Simulation summary

Calculations on a chemically disordered alloy of ZnSn(As1−xPx)2 (x = 0.625) [#122] with r2SCAN+rVV10 yield an average Zn–As bond length of 2.45 angstrom, an average Zn–P bond length of 2.37 angstrom, an average Sn–As bond length of 2.60 angstrom and an average Sn–P bond length of 2.53 angstrom.

With r2SCAN+rVV10, we obtain for a chemically disordered alloy of CuGa(Te1−xSex)2 (x = 0.75) [#122] an average Cu–Te bond length of 2.53 angstrom, an average Cu–Se bond length of 2.41 angstrom, an average Ga–Te bond length of 2.59 angstrom and an average Ga–Se bond length of 2.44 angstrom.

With r2SCAN+rVV10, we obtain for a chemically disordered alloy of Cu2Cd0.9Zn0.1GeTe4 [#121] an average Cd–Te bond length of 2.82 angstrom and an average Zn–Te bond length of 2.67 angstrom.

With r²SCAN, we obtain for a chemically disordered alloy of ZnGe(As1−xPx)2 (x = 0.375) [#122] an average Zn–As bond length of 2.44 angstrom, an average Zn–P bond length of 2.37 angstrom, an average Ge–As bond length of 2.43 angstrom and an average Ge–P bond length of 2.35 angstrom.

With r²SCAN, we obtain for a chemically disordered alloy of LaGdO3 [#206] an average La–O bond length of 2.43 angstrom and an average Gd–O bond length of 2.34 angstrom.

Calculations on a chemically disordered alloy of (SrxCa1−x)2CuO3 (x = 0.65) [#71] with r²SCAN yield an average Sr–O bond length of 2.57 angstrom and an average Ca–O bond length of 2.50 angstrom.

With r2SCAN+rVV10, we obtain for a chemically disordered alloy of AgInxGa1−xSe2 (x = 0.25) [#122] an average In–Se bond length of 2.59 angstrom and an average Ga–Se bond length of 2.42 angstrom.

With r²SCAN, we obtain for a random solid solution of CuB(S0.25Se0.75)2 [I-42d] an average Cu–S bond length of 2.28 angstrom, an average Cu–Se bond length of 2.38 angstrom, an average B–S bond length of 1.96 angstrom and an average B–Se bond length of 2.08 angstrom.

With r²SCAN, we obtain for a chemically disordered alloy of ZnSixGe1−xN2 (x = 0.875) [#33] an average Si–N bond length of 1.75 angstrom and an average Ge–N bond length of 1.84 angstrom.

With r²SCAN, we obtain for a chemically disordered alloy of Zr2NiP1.5As0.5 [#194] an average Zr–P bond length of 2.61 angstrom, an average Zr–As bond length of 2.68 angstrom, an average Ni–P bond length of 2.17 angstrom and an average Ni–As bond length of 2.26 angstrom.

With r2SCAN+U, we obtain for a chemically disordered alloy of FeCrO3 [#167] an average Fe–O bond length of 2.03 angstrom and an average Cr–O bond length of 2.00 angstrom.

With r²SCAN, we obtain for a random alloy of V3Ge0.5Al0.5 [Pm-3n] an average V–Ge bond length of 2.67 angstrom and an average V–Al bond length of 2.68 angstrom.